1. GaAl7N8 (Cm), B on Ga's site, an ordered alloy, with the pure elements as reservoirs: HSE06 (remark: not checked against measurements) formation energy with the Fermi level at midgap 0.54 eV, most stable charge state with the Fermi level at midgap 0.00 e, formation energy at the VBM for charge state 0 0.54 eV
2. amorphous In-Zn oxide (In:Zn = 1:3), Zn atom (bonded to 4 O; 3.67 Å from the defect) at interstitial H (charge -1; as H on metal; nearest metals Zn at 1.7 Å, In at 1.9 Å, Zn at 2.6 Å, Zn at 2.8 Å and Zn at 3.2 Å): r2SCAN (remark: such values missed their lab check; a learned potential made the glass; usually not the lowest form at this charge) ⁶⁷Zn C_Q -20.9 MHz, EFG asymmetry parameter η 0.72